Relaxed structures from a DFT study of In on Si's site at the Si core of the basal 90° Shockley partial in SiC (P63mc)

They can include metastable forms and reference structures, such as a clean host or a free molecule. Learned potentials proposed many of the starting structures, and made any amorphous part.

The defect in the dipole's cell (C448InSi447, charge -1), relaxed in r2SCAN:
896
Lattice="19.5304 -20.1947 -1.4829 17.7455 20.1947 1.5496 0 0 12.3107" pbc="T T T"
C 7.013 -2.979 -0.085
Si 5.336 -2.253 -0.105
C 19.107 -17.97 -0.037
Si 20.903 -17.346 -0.037
C 20.985 -15.452 -0.012
C 15.69 -15.426 -0.016
Si 17.463 -14.803 -0.01
Si 22.777 -14.827 -0.006
C 17.5 -12.91 0.013
C 22.815 -12.922 0.021
Si 15.736 -12.278 0.014
Si 21.042 -12.287 0.02
Si 26.389 -12.313 0.044
C 10.428 -10.414 0.025
C 15.735 -10.398 0.034
C 21.051 -10.393 0.04
C 26.4 -10.398 0.049
Si 13.963 -9.78 0.034
Si 19.272 -9.761 0.041
Si 24.62 -9.746 0.048
C 8.648 -7.95 0.006
Si 10.42 -7.357 0.038
C 31.826 -5.324 0.027
Si 6.936 -4.853 -0.033
Si 28.183 -4.58 0.026
C 33.762 -2.814 -0.004
C 28.179 -2.612 -0.015
Si 31.997 -2.154 -0.019
C 13.939 -7.901 0.053
C 19.247 -7.866 0.061
C 24.616 -7.833 0.063
C 29.98 -7.834 0.051
Si 15.695 -7.26 0.062
Si 21.02 -7.231 0.066
Si 26.403 -7.177 0.065
C 10.411 -5.508 0.062
C 15.64 -5.376 0.087
C 20.959 -5.342 0.09
C 26.389 -5.268 0.083
Si 12.138 -4.82 0.086
Si 17.388 -4.728 0.092
Si 22.729 -4.688 0.094
C 12.081 -2.935 0.134
C 17.269 -2.835 0.118
C 22.576 -2.797 0.144
Si 15.477 -2.22 0.127
Si 20.773 -2.188 0.131
C 20.559 -0.302 0.147
Si 18.761 0.323 0.135
Si 10.319 -2.408 0.157
Si 26.189 -2.078 0.15
C 15.249 -0.334 0.155
Si 13.424 0.278 0.2
Si 24.038 0.375 0.198
C 25.836 -0.205 0.308
C 9.896 -0.574 0.453
C 8.309 -0.559 1.1
C 29.62 -0.195 1.297
C 4.442 -2.875 1.446
Si 7.891 -2.392 1.441
Si 2.719 -2.214 1.448
C 2.936 -0.318 1.408
Si 4.762 0.293 1.362
Si 31.41 0.383 1.42
C 4.94 2.183 1.427
Si 6.779 2.768 1.437
Si 18.246 -17.334 1.504
C 23.658 -15.472 1.529
C 18.33 -15.442 1.525
Si 14.832 -14.779 1.527
Si 20.111 -14.813 1.53
C 14.857 -12.895 1.549
Si 7.767 -7.35 1.539
C 7.78 -5.494 1.521
C 31.011 -2.761 1.524
Si 34.684 -2.187 1.524
Si 29.21 -2.056 1.487
C 34.888 -0.292 1.486
Si 36.688 0.333 1.497
C 31.589 2.274 1.497
Si 33.361 2.879 1.51
Si 28.165 3.02 1.527
C 6.821 4.675 1.493
C 28.178 4.871 1.542
Si 29.947 5.45 1.539
C 12.209 9.774 1.549
Si 10.432 10.435 1.542
Si 15.777 10.406 1.549
C 15.804 12.308 1.527
C 21.101 12.285 1.533
Si 17.587 12.931 1.525
Si 22.872 12.888 1.535
Si 12.247 12.971 1.526
C 17.65 14.824 1.503
C 22.91 14.764 1.51
Si 14.109 15.483 1.501
Si 19.439 15.452 1.499
C 19.562 17.349 1.467
Si 17.819 17.995 1.468
C 20.152 -12.915 1.554
C 25.489 -12.947 1.575
Si 13.091 -12.274 1.552
Si 18.383 -12.284 1.555
Si 23.713 -12.294 1.566
C 13.087 -10.406 1.569
C 18.388 -10.396 1.575
C 23.725 -10.39 1.582
Si 11.313 -9.807 1.567
Si 16.613 -9.766 1.577
Si 21.943 -9.753 1.582
Si 27.293 -9.748 1.592
C 11.301 -7.945 1.578
C 16.585 -7.877 1.597
C 21.927 -7.85 1.601
C 27.3 -7.824 1.599
Si 13.053 -7.299 1.593
Si 18.35 -7.243 1.603
Si 23.708 -7.204 1.604
Si 29.083 -7.172 1.586
C 13.016 -5.425 1.621
C 18.288 -5.357 1.627
C 23.664 -5.306 1.626
C 29.1 -5.24 1.571
Si 9.542 -4.918 1.602
Si 14.749 -4.753 1.63
Si 20.047 -4.713 1.633
Si 30.93 -4.662 1.558
Si 25.449 -4.637 1.629
C 10.508 2.084 1.648
C 26.428 2.401 1.647
Si 12.302 2.768 1.648
Si 17.696 2.837 1.644
C 12.236 4.671 1.604
C 17.611 4.727 1.614
C 22.915 4.767 1.616
Si 8.627 5.287 1.56
Si 14.019 5.33 1.604
Si 19.376 5.366 1.611
Si 24.657 5.441 1.604
C 8.636 7.218 1.554
C 13.992 7.238 1.578
C 19.337 7.259 1.585
C 24.639 7.311 1.583
C 29.954 7.32 1.559
Si 12.205 7.863 1.569
Si 17.558 7.879 1.579
Si 22.866 7.899 1.583
Si 28.179 7.922 1.564
C 17.551 9.771 1.556
C 22.855 9.771 1.564
Si 21.088 10.399 1.556
Si 26.397 10.381 1.567
C 9.557 -3.088 1.667
C 14.645 -2.86 1.663
C 19.912 -2.821 1.664
C 25.347 -2.738 1.697
Si 12.864 -2.261 1.683
Si 18.113 -2.202 1.661
Si 23.476 -2.156 1.673
C 17.909 -0.316 1.675
C 23.21 -0.273 1.727
Si 16.1 0.308 1.686
Si 21.411 0.338 1.687
C 15.933 2.202 1.653
C 21.243 2.232 1.651
Si 22.983 2.88 1.65
C 12.573 -0.378 1.766
Si 10.703 0.185 1.892
Si 26.616 0.552 1.887
Si 7.493 0.207 2.746
Si 28.83 0.544 2.803
C 5.622 -0.36 2.873
C 19.107 -17.97 3.04
Si 20.903 -17.346 3.04
Si 6.936 -4.852 3.045
C 7.013 -2.979 2.993
Si 5.336 -2.253 2.973
Si 31.974 -2.153 3.049
C 32.242 -0.264 2.973
Si 2.077 0.321 2.956
Si 34.039 0.347 3.018
C 7.685 2.104 2.967
C 2.244 2.212 2.979
C 34.208 2.238 3.046
C 29.008 2.394 3.044
Si 4.057 2.826 2.974
Si 30.766 2.94 3.044
Si 5.931 5.333 3.033
C 14.986 14.838 3.043
C 20.293 14.808 3.043
Si 22.073 15.423 3.04
Si 16.785 15.465 3.038
C 16.909 17.362 3.013
C 20.986 -15.452 3.065
C 15.69 -15.426 3.062
Si 17.463 -14.803 3.068
Si 22.777 -14.827 3.072
C 17.5 -12.91 3.09
C 22.815 -12.922 3.099
Si 15.736 -12.278 3.092
Si 21.042 -12.286 3.097
Si 26.389 -12.314 3.122
C 10.428 -10.415 3.103
C 15.735 -10.398 3.111
C 21.052 -10.392 3.117
C 26.399 -10.4 3.127
Si 13.962 -9.78 3.111
Si 19.272 -9.76 3.118
Si 24.62 -9.746 3.125
C 8.648 -7.95 3.084
C 13.939 -7.902 3.13
C 19.248 -7.864 3.139
C 24.616 -7.83 3.141
C 29.978 -7.83 3.124
Si 10.42 -7.357 3.116
Si 15.694 -7.26 3.139
Si 21.022 -7.229 3.144
Si 26.402 -7.176 3.14
C 10.411 -5.508 3.14
C 31.822 -5.321 3.099
Si 28.183 -4.576 3.108
C 33.747 -2.813 3.065
C 28.176 -2.603 3.072
Si 9.544 2.692 3.139
C 9.527 4.625 3.118
C 14.933 4.709 3.15
C 25.541 4.838 3.141
C 30.812 4.816 3.072
Si 11.32 5.296 3.133
Si 16.707 5.353 3.147
Si 22.026 5.384 3.15
Si 27.298 5.466 3.093
C 11.311 7.218 3.11
C 16.67 7.251 3.121
C 21.993 7.272 3.125
C 27.293 7.329 3.102
Si 9.531 7.864 3.093
Si 14.885 7.871 3.114
Si 20.218 7.885 3.121
Si 25.518 7.916 3.116
C 9.538 9.784 3.081
C 14.884 9.77 3.092
C 20.207 9.769 3.099
C 25.511 9.777 3.108
Si 13.107 10.414 3.085
Si 18.439 10.404 3.092
Si 23.738 10.388 3.1
C 13.133 12.324 3.067
C 18.46 12.299 3.068
C 23.74 12.261 3.079
Si 14.924 12.942 3.063
Si 20.236 12.919 3.067
C 15.639 -5.377 3.165
C 20.963 -5.338 3.166
C 26.386 -5.259 3.154
Si 12.137 -4.82 3.163
Si 17.386 -4.728 3.17
Si 22.736 -4.689 3.173
C 12.081 -2.935 3.212
C 17.263 -2.836 3.196
C 22.606 -2.796 3.206
Si 10.319 -2.408 3.235
Si 15.473 -2.22 3.205
Si 20.781 -2.188 3.2
Si 26.221 -2.069 3.21
C 15.247 -0.334 3.233
C 20.566 -0.302 3.221
Si 18.763 0.322 3.211
C 13.241 2.17 3.2
C 18.599 2.216 3.186
C 23.862 2.266 3.196
Si 15.016 2.817 3.186
Si 20.353 2.851 3.184
Si 25.567 2.974 3.183
C 20.271 4.74 3.154
Si 13.423 0.278 3.278
Si 24.043 0.371 3.279
C 25.84 -0.21 3.386
C 9.896 -0.574 3.531
C 8.309 -0.559 4.178
C 29.622 -0.197 4.379
Si 4.762 0.293 4.44
C 4.442 -2.875 4.524
Si 7.891 -2.392 4.519
Si 2.719 -2.214 4.526
C 2.936 -0.318 4.486
Si 31.412 0.382 4.5
C 4.94 2.183 4.505
Si 6.779 2.768 4.514
C 19.564 17.349 4.544
Si 17.821 17.995 4.544
C 18.014 19.891 4.518
Si 18.246 -17.334 4.581
C 23.658 -15.472 4.607
C 18.33 -15.442 4.603
Si 14.832 -14.779 4.605
Si 20.111 -14.813 4.608
C 14.857 -12.895 4.627
C 20.152 -12.915 4.631
Si 13.091 -12.273 4.629
Si 18.383 -12.284 4.632
Si 23.713 -12.294 4.643
C 13.088 -10.406 4.646
Si 11.313 -9.807 4.644
Si 7.767 -7.35 4.616
C 7.78 -5.494 4.599
C 29.1 -5.242 4.646
Si 30.931 -4.663 4.634
C 31.012 -2.762 4.6
Si 34.684 -2.187 4.594
Si 29.212 -2.058 4.576
C 34.888 -0.292 4.561
Si 36.688 0.333 4.574
C 31.588 2.273 4.575
Si 33.36 2.879 4.587
Si 28.165 3.017 4.606
C 6.82 4.675 4.57
C 28.178 4.869 4.621
Si 8.627 5.287 4.638
Si 29.947 5.449 4.617
C 8.636 7.217 4.631
C 29.954 7.32 4.637
Si 12.204 7.863 4.646
Si 28.179 7.921 4.642
C 12.209 9.774 4.626
C 17.552 9.77 4.634
C 22.856 9.77 4.641
Si 10.431 10.436 4.618
Si 15.778 10.406 4.627
Si 21.089 10.398 4.634
Si 26.397 10.381 4.645
C 15.805 12.307 4.605
C 21.101 12.285 4.611
Si 17.588 12.931 4.603
Si 22.872 12.888 4.613
Si 12.246 12.972 4.601
C 17.652 14.823 4.58
C 22.91 14.764 4.588
Si 14.106 15.483 4.576
Si 19.44 15.452 4.576
C 25.489 -12.947 4.653
C 18.388 -10.396 4.652
C 23.725 -10.391 4.659
Si 16.613 -9.766 4.654
Si 21.943 -9.753 4.66
Si 27.293 -9.749 4.668
C 11.301 -7.945 4.655
C 16.585 -7.877 4.674
C 21.927 -7.851 4.679
C 27.3 -7.826 4.673
Si 13.053 -7.299 4.671
Si 18.35 -7.244 4.681
Si 23.708 -7.206 4.685
Si 29.084 -7.174 4.661
C 13.016 -5.425 4.698
C 18.288 -5.357 4.704
C 23.663 -5.308 4.705
Si 9.542 -4.918 4.68
Si 14.749 -4.753 4.708
Si 20.047 -4.713 4.71
Si 25.449 -4.641 4.704
C 9.557 -3.088 4.745
C 14.645 -2.86 4.742
C 19.914 -2.821 4.731
C 25.35 -2.742 4.717
Si 18.114 -2.202 4.734
Si 23.477 -2.158 4.748
C 10.508 2.084 4.726
C 15.933 2.201 4.729
C 21.243 2.232 4.727
C 26.428 2.395 4.722
Si 12.302 2.768 4.726
Si 17.697 2.837 4.72
Si 22.983 2.879 4.729
C 12.236 4.671 4.682
C 17.611 4.726 4.691
C 22.916 4.767 4.691
Si 14.019 5.33 4.682
Si 19.376 5.365 4.688
Si 24.659 5.437 4.677
C 13.992 7.238 4.656
C 19.337 7.259 4.663
C 24.64 7.308 4.657
Si 17.558 7.879 4.657
Si 22.867 7.898 4.659
Si 12.864 -2.261 4.761
C 12.573 -0.378 4.844
C 17.91 -0.316 4.75
C 23.211 -0.275 4.804
Si 16.101 0.308 4.762
Si 21.413 0.338 4.764
Si 10.703 0.185 4.97
Si 26.617 0.546 4.974
Si 7.493 0.207 5.824
Si 28.832 0.539 5.888
C 5.622 -0.36 5.951
C 32.248 -0.265 6.049
Si 2.077 0.321 6.033
C 7.685 2.104 6.044
C 19.107 -17.97 6.118
Si 20.903 -17.346 6.118
C 20.985 -15.452 6.143
C 15.691 -15.426 6.14
Si 17.463 -14.803 6.145
Si 22.777 -14.827 6.15
Si 6.936 -4.853 6.123
C 7.013 -2.979 6.071
C 33.763 -2.815 6.135
Si 5.336 -2.253 6.05
Si 31.998 -2.156 6.117
Si 34.041 0.348 6.095
C 2.244 2.212 6.057
C 34.209 2.239 6.123
C 29.009 2.392 6.123
Si 4.057 2.826 6.052
Si 30.766 2.939 6.123
Si 5.931 5.333 6.11
C 13.133 12.323 6.141
C 18.46 12.299 6.146
Si 14.924 12.942 6.139
Si 20.236 12.919 6.145
C 14.986 14.837 6.116
C 20.293 14.808 6.12
Si 22.073 15.423 6.118
Si 16.785 15.464 6.114
C 16.909 17.362 6.086
C 17.5 -12.91 6.167
C 22.815 -12.922 6.176
Si 15.736 -12.278 6.169
Si 21.042 -12.287 6.174
Si 26.389 -12.314 6.2
C 10.429 -10.414 6.18
C 15.735 -10.398 6.189
C 21.051 -10.394 6.194
C 26.4 -10.399 6.205
Si 13.963 -9.78 6.189
Si 19.272 -9.761 6.196
Si 24.619 -9.747 6.203
C 8.648 -7.95 6.161
C 13.939 -7.901 6.207
C 19.246 -7.866 6.216
C 24.615 -7.835 6.218
C 29.981 -7.837 6.197
Si 10.42 -7.357 6.194
Si 15.695 -7.26 6.216
Si 21.02 -7.231 6.222
Si 26.403 -7.181 6.215
C 10.411 -5.508 6.218
C 15.64 -5.376 6.242
C 20.959 -5.342 6.243
C 26.39 -5.274 6.223
C 31.827 -5.326 6.171
Si 12.137 -4.82 6.241
Si 17.388 -4.728 6.248
Si 28.185 -4.584 6.188
C 28.184 -2.613 6.157
Si 9.544 2.692 6.217
C 9.527 4.625 6.196
C 14.933 4.709 6.227
C 20.271 4.74 6.231
C 25.54 4.845 6.214
C 30.812 4.815 6.15
Si 11.32 5.295 6.211
Si 16.708 5.352 6.225
Si 22.026 5.387 6.225
Si 27.299 5.468 6.171
C 11.311 7.217 6.187
C 16.671 7.251 6.199
C 21.993 7.273 6.201
C 27.294 7.33 6.179
Si 9.531 7.864 6.17
Si 14.885 7.871 6.192
Si 20.218 7.885 6.198
Si 25.518 7.915 6.192
C 9.539 9.783 6.157
C 14.884 9.77 6.169
C 20.207 9.769 6.176
C 25.511 9.776 6.185
Si 13.107 10.413 6.161
Si 18.439 10.404 6.169
Si 23.738 10.387 6.177
C 23.74 12.261 6.157
Si 22.73 -4.691 6.252
C 12.081 -2.935 6.29
C 17.269 -2.836 6.273
C 22.581 -2.798 6.269
Si 10.319 -2.408 6.313
Si 15.477 -2.22 6.282
Si 20.775 -2.189 6.27
Si 26.194 -2.086 6.269
C 15.249 -0.334 6.31
C 20.563 -0.302 6.296
Si 18.763 0.322 6.287
C 13.242 2.17 6.278
C 18.598 2.216 6.263
C 23.861 2.27 6.275
Si 15.016 2.817 6.263
Si 20.352 2.851 6.261
Si 25.566 2.982 6.256
Si 13.424 0.277 6.355
Si 24.04 0.372 6.361
C 25.831 -0.212 6.468
C 9.896 -0.574 6.608
C 8.309 -0.559 7.255
C 29.634 -0.204 7.457
Si 4.761 0.293 7.518
C 4.441 -2.875 7.601
Si 7.891 -2.392 7.597
Si 2.718 -2.214 7.603
Si 29.281 -2.081 7.64
C 2.935 -0.318 7.564
C 34.888 -0.292 7.639
Si 31.416 0.381 7.577
C 4.94 2.183 7.583
Si 6.779 2.768 7.592
C 6.821 4.675 7.648
C 19.562 17.349 7.621
Si 17.819 17.995 7.621
C 18.013 19.891 7.595
Si 18.247 -17.334 7.659
C 23.658 -15.472 7.685
C 18.33 -15.443 7.68
Si 14.832 -14.78 7.682
Si 20.111 -14.813 7.685
C 14.857 -12.895 7.705
C 20.152 -12.915 7.709
C 25.489 -12.947 7.731
Si 13.092 -12.272 7.707
Si 18.383 -12.284 7.71
Si 23.713 -12.294 7.721
C 13.088 -10.405 7.724
C 18.388 -10.396 7.73
C 23.725 -10.391 7.738
Si 11.313 -9.807 7.722
Si 16.613 -9.766 7.732
Si 21.94 -9.758 7.738
Si 27.292 -9.745 7.748
C 11.301 -7.945 7.733
Si 7.767 -7.35 7.694
Si 13.053 -7.299 7.748
Si 29.088 -7.182 7.734
C 7.78 -5.494 7.676
C 29.115 -5.267 7.712
Si 30.942 -4.668 7.705
C 25.239 -2.822 7.654
C 31.064 -2.77 7.655
Si 34.683 -2.187 7.673
Si 36.688 0.332 7.652
C 31.589 2.273 7.653
Si 33.36 2.879 7.665
Si 28.165 3.025 7.682
C 28.181 4.876 7.698
Si 8.627 5.287 7.716
Si 29.948 5.451 7.695
C 8.636 7.217 7.709
C 13.992 7.237 7.734
C 19.338 7.259 7.74
C 24.64 7.308 7.735
C 29.955 7.322 7.715
Si 12.205 7.862 7.724
Si 17.558 7.879 7.735
Si 22.867 7.897 7.736
Si 28.179 7.921 7.719
C 12.21 9.773 7.703
C 17.551 9.77 7.712
C 22.856 9.77 7.719
Si 10.432 10.434 7.694
Si 15.778 10.406 7.704
Si 21.089 10.398 7.712
Si 26.397 10.381 7.722
C 15.804 12.308 7.682
C 21.101 12.285 7.688
Si 17.587 12.931 7.68
Si 22.872 12.888 7.69
Si 12.247 12.969 7.676
C 17.65 14.824 7.657
C 22.91 14.764 7.666
Si 14.11 15.482 7.65
Si 19.439 15.452 7.653
C 16.585 -7.877 7.752
C 21.921 -7.86 7.757
C 27.299 -7.821 7.754
Si 18.35 -7.244 7.758
Si 23.7 -7.216 7.762
C 13.017 -5.425 7.776
C 18.289 -5.357 7.782
C 23.647 -5.333 7.782
Si 9.542 -4.918 7.758
Si 14.75 -4.753 7.786
Si 20.049 -4.714 7.788
Si 25.426 -4.654 7.757
C 9.557 -3.088 7.823
C 14.647 -2.86 7.819
C 19.922 -2.821 7.813
Si 12.865 -2.261 7.838
Si 18.12 -2.202 7.814
Si 23.473 -2.17 7.806
C 17.912 -0.316 7.828
Si 16.102 0.308 7.84
Si 21.413 0.336 7.84
C 10.508 2.084 7.804
C 15.933 2.201 7.807
C 21.24 2.232 7.803
C 26.43 2.424 7.788
Si 12.302 2.768 7.804
Si 17.697 2.836 7.798
Si 22.976 2.891 7.804
C 12.236 4.671 7.76
C 17.611 4.726 7.769
C 22.913 4.775 7.766
Si 14.02 5.33 7.76
Si 19.377 5.365 7.765
Si 24.66 5.437 7.755
C 12.573 -0.378 7.921
C 23.207 -0.276 7.883
Si 10.704 0.185 8.048
Si 26.6 0.58 8.054
Si 7.493 0.207 8.902
C 5.622 -0.36 9.028
Si 28.824 0.533 8.955
C 7.013 -2.979 9.148
Si 5.335 -2.253 9.128
C 32.248 -0.266 9.13
Si 2.076 0.321 9.111
C 7.685 2.104 9.122
C 2.244 2.212 9.135
Si 4.057 2.826 9.13
C 19.107 -17.97 9.196
Si 20.903 -17.346 9.196
C 20.985 -15.452 9.22
C 15.691 -15.426 9.217
Si 17.463 -14.803 9.223
Si 22.777 -14.827 9.228
C 17.5 -12.91 9.245
Si 15.737 -12.278 9.247
C 8.648 -7.95 9.239
Si 6.936 -4.853 9.2
C 33.76 -2.814 9.22
C 28.449 -2.706 9.207
Si 31.993 -2.157 9.203
Si 34.041 0.347 9.174
C 34.209 2.238 9.201
C 29.004 2.391 9.201
Si 30.763 2.938 9.2
C 30.813 4.815 9.228
Si 5.931 5.333 9.188
Si 27.298 5.47 9.248
Si 9.531 7.865 9.248
C 9.539 9.785 9.235
C 14.884 9.77 9.247
Si 13.107 10.414 9.239
Si 18.438 10.404 9.247
C 13.132 12.324 9.22
C 18.46 12.3 9.223
C 23.74 12.261 9.235
Si 14.923 12.943 9.217
Si 20.235 12.919 9.222
C 14.985 14.838 9.195
C 20.293 14.808 9.198
Si 22.073 15.423 9.195
Si 16.785 15.465 9.192
C 16.908 17.362 9.165
C 22.815 -12.923 9.254
Si 21.042 -12.288 9.253
Si 26.389 -12.313 9.277
C 10.429 -10.414 9.258
C 15.736 -10.398 9.266
C 21.05 -10.396 9.273
C 26.4 -10.399 9.283
Si 13.963 -9.78 9.267
Si 19.271 -9.762 9.274
Si 24.621 -9.745 9.281
C 13.939 -7.901 9.285
C 19.246 -7.866 9.294
C 24.617 -7.832 9.296
C 29.979 -7.833 9.28
Si 10.42 -7.357 9.271
Si 15.695 -7.26 9.294
Si 21.019 -7.232 9.299
Si 26.402 -7.16 9.296
C 10.411 -5.508 9.295
C 15.64 -5.376 9.32
C 20.959 -5.342 9.322
C 31.825 -5.322 9.254
C 26.389 -5.234 9.309
Si 12.138 -4.82 9.319
Si 17.389 -4.728 9.325
Si 22.734 -4.697 9.328
Si 28.236 -4.597 9.257
C 18.599 2.216 9.341
Si 9.544 2.692 9.294
Si 15.017 2.817 9.341
Si 20.352 2.851 9.339
Si 25.562 2.976 9.339
C 9.528 4.625 9.273
C 14.933 4.709 9.305
C 20.271 4.74 9.309
C 25.54 4.844 9.295
Si 11.32 5.296 9.288
Si 16.708 5.353 9.302
Si 22.027 5.387 9.304
C 11.311 7.218 9.265
C 16.671 7.251 9.277
C 21.993 7.274 9.28
C 27.294 7.332 9.257
Si 14.885 7.871 9.27
Si 20.218 7.885 9.276
Si 25.518 7.915 9.27
C 20.207 9.769 9.254
C 25.511 9.777 9.263
Si 23.737 10.387 9.255
C 12.082 -2.935 9.367
C 17.269 -2.836 9.351
C 22.611 -2.802 9.36
Si 10.32 -2.408 9.39
Si 15.477 -2.22 9.36
Si 20.791 -2.189 9.355
In 26.343 -2.072 9.361
C 15.249 -0.334 9.388
C 20.565 -0.302 9.376
Si 13.424 0.277 9.433
Si 18.765 0.322 9.365
Si 24.012 0.411 9.443
C 13.242 2.17 9.356
C 23.838 2.299 9.35
C 25.784 0.007 9.569
C 9.896 -0.574 9.686
C 8.309 -0.559 10.333
C 29.627 -0.203 10.535
C 2.935 -0.318 10.641
Si 4.761 0.293 10.595
Si 18.246 -17.334 10.737
C 4.441 -2.875 10.679
Si 7.891 -2.392 10.674
Si 2.718 -2.214 10.681
Si 29.281 -2.075 10.728
C 34.888 -0.292 10.719
Si 36.688 0.333 10.73
Si 31.413 0.381 10.655
C 4.94 2.183 10.66
C 31.589 2.273 10.73
Si 6.779 2.768 10.67
Si 33.361 2.879 10.742
C 6.821 4.675 10.726
C 17.65 14.824 10.736
C 22.91 14.764 10.743
Si 14.109 15.483 10.731
Si 19.439 15.452 10.731
C 19.562 17.349 10.7
Si 17.818 17.995 10.699
C 18.013 19.891 10.673
C 23.658 -15.472 10.762
C 18.33 -15.442 10.758
Si 14.833 -14.778 10.76
Si 20.111 -14.813 10.763
C 14.858 -12.895 10.782
C 20.152 -12.915 10.787
C 25.489 -12.947 10.808
Si 13.092 -12.272 10.785
Si 18.383 -12.284 10.788
Si 23.713 -12.294 10.799
C 13.088 -10.405 10.802
C 18.387 -10.396 10.808
C 23.725 -10.391 10.815
Si 11.313 -9.807 10.8
Si 16.613 -9.766 10.81
Si 21.941 -9.756 10.815
Si 27.292 -9.744 10.824
C 11.301 -7.945 10.811
C 16.585 -7.877 10.83
C 21.922 -7.858 10.835
C 27.299 -7.819 10.831
Si 7.767 -7.35 10.771
Si 13.053 -7.299 10.826
Si 18.35 -7.243 10.836
Si 23.702 -7.212 10.838
Si 29.087 -7.178 10.822
C 7.78 -5.494 10.754
C 29.113 -5.26 10.813
Si 9.542 -4.918 10.835
Si 30.941 -4.665 10.796
C 31.062 -2.767 10.777
Si 34.683 -2.187 10.756
Si 28.166 3.032 10.765
C 12.236 4.671 10.837
C 17.611 4.726 10.847
C 28.182 4.881 10.775
Si 8.627 5.287 10.793
Si 14.02 5.33 10.837
Si 19.377 5.366 10.843
Si 24.659 5.439 10.834
Si 29.95 5.454 10.772
C 8.637 7.218 10.787
C 13.992 7.238 10.811
C 19.338 7.26 10.818
C 24.64 7.309 10.814
C 29.956 7.324 10.792
Si 12.205 7.863 10.802
Si 17.558 7.879 10.812
Si 22.867 7.898 10.815
Si 28.18 7.922 10.797
C 12.209 9.774 10.781
C 17.551 9.771 10.79
C 22.855 9.77 10.797
Si 10.432 10.436 10.774
Si 15.777 10.406 10.782
Si 21.088 10.398 10.789
Si 26.397 10.381 10.8
C 15.803 12.308 10.76
C 21.101 12.285 10.766
Si 17.586 12.931 10.758
Si 22.872 12.888 10.768
Si 12.246 12.971 10.757
C 13.017 -5.425 10.854
C 18.289 -5.357 10.86
C 23.649 -5.327 10.86
Si 14.75 -4.753 10.863
Si 20.049 -4.714 10.865
Si 25.424 -4.639 10.885
C 9.557 -3.088 10.9
C 14.647 -2.86 10.896
C 19.922 -2.821 10.891
Si 12.865 -2.261 10.916
Si 18.12 -2.202 10.891
Si 23.464 -2.166 10.927
C 17.911 -0.316 10.906
Si 16.102 0.308 10.918
Si 21.407 0.337 10.924
C 10.508 2.084 10.881
C 15.933 2.201 10.885
C 21.238 2.233 10.886
C 26.43 2.451 10.901
Si 12.302 2.768 10.881
Si 17.697 2.837 10.876
Si 22.974 2.892 10.885
C 22.913 4.776 10.852
C 12.573 -0.378 10.999
C 23.194 -0.275 10.965
C 25.228 -2.804 11.069
Si 10.704 0.185 11.125
Si 26.598 0.605 11.128
Si 7.493 0.207 11.979
Si 28.824 0.548 12.029
C 5.622 -0.36 12.106
C 32.247 -0.264 12.209
Si 2.077 0.321 12.189
C 7.686 2.104 12.2
C 2.244 2.212 12.212
Si 4.057 2.826 12.208
C 16.908 17.362 12.245
Si 34.04 0.348 12.253
C 34.209 2.239 12.279
C 29.012 2.398 12.277
Si 30.768 2.942 12.277
C 30.814 4.818 12.305
Si 5.931 5.333 12.266
Si 27.298 5.471 12.326
C 11.311 7.218 12.343
C 27.294 7.332 12.335
Si 9.531 7.866 12.326
Si 14.885 7.871 12.347
Si 25.518 7.915 12.349
C 9.538 9.786 12.314
C 14.884 9.77 12.325
C 20.207 9.77 12.332
C 25.511 9.777 12.341
Si 13.107 10.414 12.318
Si 18.438 10.404 12.325
Si 23.737 10.388 12.333
C 13.132 12.325 12.299
C 18.46 12.3 12.301
C 23.74 12.261 12.312
Si 14.923 12.943 12.296
Si 20.235 12.919 12.3
C 14.984 14.839 12.275
C 20.293 14.808 12.276
Si 22.073 15.423 12.273
Si 16.785 15.465 12.271
C 13.242 2.17 12.433
C 18.597 2.217 12.421
C 23.861 2.273 12.428
Si 9.544 2.692 12.372
Si 15.016 2.817 12.419
Si 20.351 2.852 12.418
Si 25.563 2.995 12.424
C 9.527 4.625 12.351
C 14.933 4.709 12.383
C 20.271 4.741 12.388
C 25.537 4.854 12.38
Si 11.32 5.296 12.366
Si 16.708 5.353 12.38
Si 22.026 5.388 12.385
C 16.671 7.251 12.354
C 21.993 7.274 12.359
Si 20.218 7.885 12.354
C 18.013 19.891 13.751
